Computed values

BHOH on Mo(111) by rev-vdW-DF2 -> sum of net atomic Bader charges over the adsorbate -0.74 e, work function shift on adsorption at 1 adsorbate per 1.2 nm² -0.31 eV, largest harmonic frequency of the adsorbed species 3551 cm-1
Ru(PF2)(PF3) on Ru(0001) by rev-vdW-DF2 -> sum of net atomic Bader charges over the adsorbate -0.13 e, work function shift on adsorption at 1 adsorbate per 1.02 nm² 0.05 eV, largest harmonic frequency of the adsorbed species 811 cm-1
adsorbed Al(CH3CH(CH2)CH3)F on Al3Ta(110) with Al termination by rev-vdW-DF2 -> sum of net atomic Bader charges over the adsorbate -0.34 e, work function shift on adsorption at 1 adsorbate per 1.4 nm² -0.13 eV, largest harmonic frequency of the adsorbed species 3002 cm-1
cyclo[C(CH2CH3)(SiCl2)CHCHCHCH] ring on Ni-terminated Ni2Si(100), δ phase, axes ordered b < a < c by rev-vdW-DF2 -> sum of net atomic Bader charges over the adsorbate -0.20 e, work function shift on adsorption at 1 adsorbate per 1.57 nm² -0.36 eV, largest harmonic frequency of the adsorbed species 3105 cm-1
adsorbed methanol on the bare (111) surface of nickel, coverage 1.20 per nm², intact by r2SCAN+rVV10 -> adsorbate charge state from Bader charge analysis (net charge, electron gain negative) 0.02 e, work function change upon adsorption -0.93 eV, adsorbate magnetic moment, Hirshfeld spin analysis, magnitude 0.02 Bohr magnetons
C2H4 adsorbed on bare AlN(10-10), coverage 1.08 per nm², intact by r2SCAN+rVV10 -> adsorbate charge state from Bader charge analysis (net charge, electron gain negative) -0.46 e, adsorption-induced vacuum level shift 0.09 eV
adsorbed HfCl4 on rutile GeO2(110) after fluorination to 5.6 terminal plus 5.6 bridging F per nm², coverage 0.93 per nm², intact by r2SCAN+rVV10 -> adsorbate charge state from Bader charge analysis (net charge, electron gain negative) 0.06 e, adsorption-induced vacuum level shift 0.65 eV
clean GaP(110) with adsorbed TiCl4, coverage 0.80 per nm², intact by r2SCAN+rVV10 -> adsorbate charge state from Bader charge analysis (net charge, electron gain negative) -0.36 e, adsorption-induced vacuum level shift 0.32 eV
SiOC(CH3)(CHC(CH3)(O)) on Ir(211) by rev-vdW-DF2 -> sum of net atomic Bader charges over the adsorbate 0.46 e, work function shift on adsorption at 1 adsorbate per 1.09 nm² -0.55 eV, largest harmonic frequency of the adsorbed species 3070 cm-1
NH2 adsorbed on amorphous SiO2 with 4.1 OH per nm², coverage 0.69 per nm², intact by r2SCAN+rVV10 (remark: one small patch, and a learned potential made the glass; the surface is metastable, as it has a lower form) -> adsorbate charge state from Bader charge analysis (net charge, electron gain negative) 0.06 e, adsorption-induced vacuum level shift 0.08 eV, adsorbate magnetic moment, Hirshfeld spin analysis, magnitude 0.96 Bohr magnetons
CoCp(CO)2 adsorbed on chlorinated monoclinic HfO2(-111), with 2.3 terminal Cl and 6.9 bridging Cl per nm², coverage 0.76 per nm², intact by r2SCAN+rVV10 -> adsorbate charge state from Bader charge analysis (net charge, electron gain negative) 0.00 e, adsorption-induced vacuum level shift -0.40 eV
SiI3 adspecies on the Si-terminated (011) surface of PtSi (cell axes b < a < c) by rev-vdW-DF2 (remark: a pose with a barely broken bond is lower; some starts fell apart, so it may be short-lived) -> sum of net atomic Bader charges over the adsorbate -0.13 e, work function shift on adsorption at 1 adsorbate per 1.58 nm² -0.09 eV, largest harmonic frequency of the adsorbed species 370 cm-1
InMe3 adsorbed on amorphous Al2O3 with 7.2 F per nm², coverage 0.90 per nm², intact by r2SCAN+rVV10 (remark: one small patch, and a learned potential made the glass; the surface is metastable, as it has a lower form; at best metastable, as a reacted form is lower in r2SCAN+rVV10; a bond of the surface opens) -> adsorbate charge state from Bader charge analysis (net charge, electron gain negative) 0.07 e, adsorption-induced vacuum level shift -1.46 eV
acac adsorbed on Al/Sc-terminated Al3Sc(111), acac: acetylacetonate by rev-vdW-DF2 -> sum of net atomic Bader charges over the adsorbate -1.39 e, work function shift on adsorption at 1 adsorbate per 1.16 nm² -0.92 eV, largest harmonic frequency of the adsorbed species 3114 cm-1
adsorbed SiF2I on Si-terminated Mo3Si(110) by rev-vdW-DF2 -> sum of net atomic Bader charges over the adsorbate -0.34 e, work function shift on adsorption at 1 adsorbate per 1.35 nm² 0.47 eV, largest harmonic frequency of the adsorbed species 831 cm-1
hydroxylated wurtzite ZnO(10-10) with 3.0 terminal OH, 3.0 bridging OH and 3.0 H2O per nm², with CO2 adsorbed, coverage 0.75 per nm², intact by r2SCAN+rVV10 (remark: at best metastable, as a reacted form is lower in r2SCAN+rVV10) -> adsorbate charge state from Bader charge analysis (net charge, electron gain negative) -0.02 e, adsorption-induced vacuum level shift 0.00 eV